Simulation summary

formula, space group, case, theory, remark, result
HfNb₂P, "Cmcm, orthorhombic", -, r2SCAN meta-GGA, -, density 9.43 g/cm³; energy above competing phases 3 meV/atom; states at Fermi level 0.40 per eV per atom
ZrNbN, P4/nmm, -, DFT (PBEsol), -, density 7.76 g/cm³; energy above competing phases 48 meV/atom; states at Fermi level 0.48 per eV per atom
Zn₃Al₂Te₆, "C2, monoclinic", "gap: HSE06, wavelength: 560, height: 112", "MPB, on r2SCAN with the gap of HSE06", -, least pitch of two waveguides at 560 nm 477 nm
PbBiO2I, I4mm, -, "HSE06, with r2SCAN's spin-orbit correction", -, theoretical band gap in the photodiode 2.05 eV
Ca₂AgGaTe₄, "I4̄2m, tetragonal", -, ensemble Monte Carlo (on r2SCAN's valleys corrected by HSE06), with the atoms held under strain, fall of the electrons' velocity between the field of its maximum and twice that field 23 %; maximum drift velocity of electrons 0.72 10⁷ cm/s; field at which electrons reach 90% of their maximum velocity 22 kV/cm; electron mobility along the field by Monte Carlo 360 cm²/(V s); field at the electrons' peak velocity 32 kV/cm; mean energy of electrons at 20 kV/cm 0.067 eV
CaRhIn, "Pnma, orthorhombic", -, r2SCAN meta-GGA, -, net magnetic moment 0.00 μB per atom
Y₄Bi₃Te, "R3̄m, rhombohedral", -, rev-vdW-DF2, -, formation energy -1.09 eV per atom
YAuGe, P63mc, -, "r2SCAN, with independent particles", -, film's extinction coefficient k at 193 nm 2.06; film's refractive index n at 193 nm 1.43; thickness for an optical density of 3 at 193 nm 53 nm